Computed values

Task: estimate the DFT-PBEsol result for Bi2SeS2 in Pnma (remark: doubtful: the cell and its end members may not have kept one structure).
Answer: excess enthalpy over a mechanical mixture of Pnma Bi2Se3 and Pnma Bi2S3 0.475 meV/atom